Calculations on the Hg impurity in 400-nm-thick Ga16In20N36 with a doping density of 1 × 10¹⁸ cm⁻³ with drift-diffusion with HSE06 capture coefficients and PBE+U band edges corrected to HSE06 yield an OCV of 1.08 V. Calculations on the Hg impurity in 1000-nm-thick Ga20In16N36 with a doping concentration of 3 × 10¹⁶ cm⁻³ with drift-diffusion with HSE06 capture coefficients and PBE+U band edges corrected to HSE06 yield an OCV of 1.41 V.